{"formula": "LaAuAsH", "sg": "P3m1", "case": "(11-20) surface, 6.5 Å film", "xc": "DFT-HSE06", "electron affinity (EA) [eV]": 3.71}
{"formula": "LaAt3", "case": "isolated sheet", "xc": "DFT (LDA)", "electron affinity (EA) [eV]": 3.99}
{"formula": "monoclinic NaLiZnSe2", "sg": "C2/m, #12", "case": "(110) surface, slab thickness = 3.8 Å", "xc": "DFT-PBEsol", "electron affinity (EA) [eV]": 2.57}
{"formula": "monoclinic Pb2Sn4S3Se3", "sg": "P2/m, #10", "case": "(110) surface, slab thickness = 10.8 Å", "xc": "DFT (LDA)", "electron affinity (EA) [eV]": 4.53}
{"formula": "monoclinic Pb7Se6Te", "sg": "C2/m, #12", "case": "(100) surface, slab thickness = 13.6 Å", "xc": "HISS", "electron affinity (EA) [eV]": 3.46}
{"formula": "monoclinic rhodium tribromide", "sg": "C2/m, #12", "case": "isolated sheet, 1-layer slab", "xc": "r²SCAN+D3(BJ)", "electron affinity (EA) [eV]": 4.62}
{"formula": "In4NP3", "sg": "P3m1", "case": "(11-20) surface, 8.0 Å film", "xc": "PBEsol+D3", "electron affinity (EA) [eV]": 4.33}
{"formula": "monoclinic ordered WS1.5Te0.5", "sg": "P2/m, #10", "case": "isolated sheet, N = 2 layers", "xc": "HISS", "electron affinity (EA) [eV]": 4.37}
{"formula": "rhombohedral indium sesquioxide", "case": "(11-20) surface, slab thickness = 11.0 Å", "experiment": "In2O3 (Ia-3): electron affinity = 4.45 eV", "xc": "DFT (LDA)", "electron affinity (EA) [eV]": 6.28}
{"formula": "trigonal TaAlN2", "sg": "P3m1, #156", "case": "(11-20) surface, slab thickness = 4.7 Å", "xc": "DFT-HSE06", "remark": "doubtful", "electron affinity (EA) [eV]": 2.83}
{"formula": "rhombohedral strontium iodide", "sg": "R-3m, #166", "case": "isolated sheet, N = 3 layers", "xc": "rVV10", "electron affinity (EA) [eV]": 3.04}
{"formula": "orthorhombic ordered In0.6Al0.4Sb", "sg": "Imm2, #44", "case": "(100) surface, slab thickness = 6.8 Å", "xc": "DFT-PBEsol", "electron affinity (EA) [eV]": 4.66}
{"formula": "orthorhombic Zn2GaNO2", "sg": "Cmc21, #36", "case": "(100) surface, slab thickness = 14.4 Å", "xc": "DFT-PBEsol", "electron affinity (EA) [eV]": 4.41}
{"formula": "monoclinic ScSb3Se4Te2", "sg": "Cm, #8", "case": "isolated sheet, N = 2 layers", "xc": "DFT-r2SCAN", "remark": "doubtful", "electron affinity (EA) [eV]": 5.61}
{"formula": "orthorhombic Pb3CdS4", "sg": "Imm2, #44", "case": "(100) surface, slab thickness = 6.1 Å", "xc": "r²SCAN+rVV10", "electron affinity (EA) [eV]": 4.43}
{"formula": "AgHg2AlSe4", "sg": "I-42m", "case": "(100) surface, 15.0 Å film", "xc": "PBEsol+D3", "electron affinity (EA) [eV]": 5.12}